DFT results

## tetragonal iridium gold silicide Ir₂AuSi₂ in I4/mmm
BEEF-vdW results
density of states N(E) averaged over approximately EF ± 0.2 eV: 0.185 states/eV per atom

## SrGa5 in P6/mmm, (11-20) surface, 4.6 Å film
r²SCAN results
WF: 3.8 eV

## hexagonal Nb-Mn-Al compound Nb₂Mn₃Al in P6₃/mmc
rev-vdW-DF2 results
remark: doubtful: it includes the strain energy of another functional's geometry
E_f: -0.2 eV per atom

## cubic rubidium rhenium iodide Rb₂ReI₆(111) in Fm3̄m, 13.0 Å thick film
HSE06 results
remark: not the ground state
⟨dNN⟩: 2.993 Å
slab thickness d between the centres of the outermost atoms: 9.858 Å
minimum distance between any two atoms: 2.720 Å